compound, symmetry, theory, mean on site force constant (V) [N/m], mean on site force constant (P) [N/m], mean on site force constant (S) [N/m]
VP2S6, P1, r2SCAN+rVV10, 167, 365, 150